mBEEF gives TiZr$_2$MoN$_2$ in Amm2, no. 38 a reflectivity at 589 nm of 52.87 %, a n(589 nm) of 3.303, an imaginary refractive index (589 nm) of 3.084, a n(193 nm) of 1.813 and an imaginary refractive index (193 nm) of 2.261.
PET-MAD-S 1.6 (machine-learned potential) predicts that Y$_4$CNS$_2$ in P2/m, no. 10 ((001) in-plane biaxial strain of +0.8%) has an average volume per atom of 18.6 Å³/atom.
hybrid DFT (HSE06) gives Pb3Zn3S2Se4 in P3m1 (on the lattice of Hg3Zn3S2Se4) a theoretical energy gap of 1.05 eV.
SevenNet-0 (machine-learned potential) predicts that FeCo in C2/m, no. 12 has a formation energy from the elements of -0.08 eV/atom.
HISS predicts that CoFe$_4$Se$_8$ in C2/m, no. 12 has a magnetization M of 0.85 Bohr magnetons per atom.
hybrid DFT (HSE06) predicts that IrRuMoO$_6$ in P3m1, no. 156 ((0001) in-plane biaxial strain of -3.6%) (remark: doubtful: the cells may be in different spin or electronic states, so their differences needn't come from the stated change) has a max. atomic spin moment m$_s$ of 1.680 μB.
SOGGA predicts that Mo4Co2NiPt in Pmm2 (remark: doubtful: it includes the strain energy of another functional's geometry) has a formation energy from the elements of -0.08 eV/atom.
DFT (PBEsol) predicts that Hf$_3$MgN in Pm$\bar{3}$m, no. 221 has a B$_0$ of 149 GPa.
r2SCAN+D3(BJ) predicts that CClN in Imm2 has an electron effective mass of 1.11 m0.
M08-SO gives C5RuSe5 in C2/c (at 8 GPa) a theoretical energy gap of 3.14 eV.
PET-OMAD-S (machine-learned potential) predicts that Sn$_5$Ge$_6$C in Pm, no. 6 (remark: without LO-TO splitting) has a highest optical phonon frequency at Γ of 563 cm⁻¹.
hybrid DFT (HSE06) predicts that In$_2$Cu$_2$ZnS$_5$ in P1, no. 1 has a theoretical minimum direct band gap of 1.010 eV.
LDA (VWN) gives Pt$_4$Ru$_5$ in I4/mmm, no. 139 (under uniaxial strain of +3% in the [110] direction) a N(E) within ~0.2 eV of E$_F$ of 0.910 states/eV per atom.
r2SCAN+D3(BJ) gives HfSe$_2$ in Pnma, no. 62 a θ$_D$ from the mean sound velocity of 214.6 K.
hybrid DFT (HSE06) gives RhKGeS$_4$ in Imma, no. 74 a theoretical energy gap of 1.15 eV.
r2SCAN+SOC gives SnAu$_4$GeSb$_2$ in Imma, no. 74 (Imma configuration, 62% heteroatomic pairs) (remark: doubtful: it includes the strain energy of another functional's geometry) an energy per atom referenced to the P2/m atomic arrangement of 0.216 meV/atom.